DFT results

With r2SCAN meta-GGA, we obtain for the (001) surface of YRh2GeSi (I4mm) (ending in Y over Si and, on the other side, ending in Ge over 2 Rh) a mean surface excess energy per unit area of 1.43 J m-2 and an average isotropic surface stress (positive = tensile) of 0.2 N/m.

With r2SCAN meta-GGA, we obtain for the Ir–Ti exchange defect in Cu3Au-type Ir3Ti (charge: 0) a formation energy of a pair of neighbouring anti-site defects of 2.39 eV.